Task: estimate the PBE+D3(BJ) result for P substituting for O (site 1 of 3) in SeO2 (Pmc21) (1 in 16).
Answer: lattice constant a 5.399 Å, lattice constant b 4.667 Å, lattice constant c 7.508 Å, mean distance from the doped site to its nearest neighbour 2.295 Å and change in volume per atom 5.567 %

Task: estimate the DFT (PBEsol) result for the (10-10) surface of MoP (P63/mmc) (11.1 Å film).
Answer: density of states within about 0.2 eV of the Fermi level 0.528 states/eV per atom